Formula  Symmetry  System  Theory  Remark  Surface energy [J/m²]
Sc3ZnN  Cmcm  (110) slab, 6.3 Å film  HSE06  doubtful: it includes the strain energy of another functional's geometry  1.46